First-principles data

formula; symmetry; system; functional; result
Ir₆Ta₇; R3̄m, #166; zirconium replacing tantalum (15-fold site), 1 of 28 replaced; r2SCAN meta-GGA; "cell length a 5.261 Å; lattice constant c 26.80 Å; mean distance between the dopant and its 15 nearest neighbours 3.083 Å; per-atom volume change ΔV/V0 0.410 %"
ordered GaAs₀.₅Sb₀.₅; Pmn2₁, #31; silicon replacing gallium (next to 1 As and 3 Sb), 1 of 16 replaced; r2SCAN meta-GGA; "cell length a 4.186 Å; unit-cell parameter b 8.371 Å; lattice constant c 5.893 Å; mean distance between the dopant and its 4 nearest neighbours 2.558 Å; per-atom volume change ΔV/V0 0.606 %"
Sn₄Pd; C2/m, #12; lead replacing tin (site 3 of 3), 1 of 24 replaced; DFT (PBEsol); "cell length a 9.069 Å; unit-cell parameter b 9.190 Å; lattice constant c 5.686 Å; mean distance between the dopant and its 2 nearest neighbours 2.901 Å; per-atom volume change ΔV/V0 0.624 %"
PdNiZn5; P4/mmm; Al substituting for Zn (14-fold site), 1 in 20; DFT (PBEsol); "cell length a 3.999 Å; lattice constant c 6.139 Å; mean distance between the dopant and its 14 nearest neighbours 2.764 Å; per-atom volume change ΔV/V0 0.357 %"
Zr₃GeSi; C2/m, #12; tin replacing silicon, 1 of 6 replaced; r2SCAN meta-GGA; "cell length a 10.18 Å; unit-cell parameter b 10.21 Å; lattice constant c 3.742 Å; mean distance between the dopant and its 9 nearest neighbours 2.878 Å; per-atom volume change ΔV/V0 1.831 %"
LaCsTe₂; P6₃/mmc, #194; bismuth replacing tellurium, 25% Bi-doped; r2SCAN meta-GGA; "cell length a 4.687 Å; lattice constant c 18.54 Å; mean distance between the dopant and its 3 nearest neighbours 3.430 Å; per-atom volume change ΔV/V0 0.566 %"
CoMgAs; Pnma, #62; zinc replacing magnesium, 1 of 8 replaced; DFT (PBEsol); "cell length a 6.397 Å; unit-cell parameter b 3.955 Å; lattice constant c 6.756 Å; mean distance between the dopant and its 16 nearest neighbours 2.938 Å; per-atom volume change ΔV/V0 -0.481 %"
TaNb2MoCo8; Cm; -; r2SCAN meta-GGA; "cell length a 8.261 Å; unit-cell parameter b 4.769 Å; lattice constant c 8.271 Å"
BaW4O12; Im-3m; Sn substituting for W, 1 in 8; r2SCAN meta-GGA; "cell length a 7.760 Å; mean distance between the dopant and its 6 nearest neighbours 2.030 Å; per-atom volume change ΔV/V0 1.451 %"
Ag₄Ba₂SbAs₃; P4̄m2, #115; -; r2SCAN meta-GGA; "cell length a 4.618 Å; lattice constant c 11.41 Å"
GaGeO₃; P3̄1m, #162; -; r2SCAN meta-GGA; "cell length a 4.969 Å; lattice constant c 5.851 Å"
TiNb2V2B6; Cmmm; Ta substituting for Nb, 1 in 8; r2SCAN meta-GGA; "cell length a 3.058 Å; unit-cell parameter b 22.09 Å; lattice constant c 3.183 Å; mean distance between the dopant and its 7 nearest neighbours 2.369 Å; per-atom volume change ΔV/V0 -0.091 %"
AgRu₄MoNb₂; P4/mmm, #123; copper replacing silver, 1 of 4 replaced; DFT (PBEsol); "cell length a 4.312 Å; lattice constant c 6.406 Å; mean distance between the dopant and its 14 nearest neighbours 2.845 Å; per-atom volume change ΔV/V0 -1.088 %"
ordered In₀.₅Ga₀.₅As; Amm2, #38; -; DFT (PBEsol); "cell length a 16.56 Å; unit-cell parameter b 5.494 Å; lattice constant c 5.563 Å"
Pt₂CuCa₇O₁₂; C2, #5; indium replacing platinum, 1 of 4 replaced; r2SCAN meta-GGA; "cell length a 9.194 Å; unit-cell parameter b 9.449 Å; lattice constant c 6.506 Å; mean distance between the dopant and its 6 nearest neighbours 2.164 Å; per-atom volume change ΔV/V0 2.308 %"
Cu₃Au; P6₃/mmc, #194; -; r2SCAN meta-GGA; "cell length a 5.295 Å; lattice constant c 4.290 Å"
Ca₃SiO; Imma, #74; titanium replacing calcium (11-fold site), 8.33% Ti-doped; r2SCAN meta-GGA; "cell length a 6.660 Å; unit-cell parameter b 9.109 Å; lattice constant c 6.666 Å; mean distance between the dopant and its 2 nearest neighbours 2.124 Å; per-atom volume change ΔV/V0 -2.502 %"
SnSb4Se7; P-3m1; P substituting for Se (site 4 of 4), 1 in 28; r2SCAN+rVV10; "cell length a 4.049 Å; lattice constant c 22.57 Å; mean distance between the dopant and its 6 nearest neighbours 2.851 Å; per-atom volume change ΔV/V0 -1.150 %"
MnSr₂AsO₆; I4/m, #87; bromine replacing oxygen (site 1 of 2), 1 of 24 replaced; DFT (PBEsol); "cell length a 5.363 Å; lattice constant c 8.322 Å; mean distance between the dopant and its 2 nearest neighbours 2.404 Å; per-atom volume change ΔV/V0 6.649 %"
Zr4CuSe4S4; I-4m2; -; r2SCAN meta-GGA; "cell length a 7.464 Å; lattice constant c 10.56 Å"
La4GeAs2; I-42d; P substituting for As, 1 in 8; r2SCAN meta-GGA; "cell length a 9.276 Å; lattice constant c 9.246 Å; mean distance between the dopant and its 8 nearest neighbours 3.180 Å; per-atom volume change ΔV/V0 -0.475 %"
Ti4C3Bi; P63/mmc; As substituting for Bi, 25% As; r2SCAN meta-GGA; "cell length a 3.167 Å; lattice constant c 23.19 Å; mean distance between the dopant and its 12 nearest neighbours 2.889 Å; per-atom volume change ΔV/V0 -2.445 %"
GaZn₂AgO₄; I4̄2m, #121; calcium replacing silver, 1 of 4 replaced; r2SCAN meta-GGA; "cell length a 4.896 Å; lattice constant c 8.471 Å; mean distance between the dopant and its 4 nearest neighbours 2.248 Å; per-atom volume change ΔV/V0 0.908 %"
AlGa₅Sb₆; Pm, #6; -; r2SCAN meta-GGA; "cell length a 7.523 Å; unit-cell parameter b 4.344 Å; lattice constant c 10.62 Å"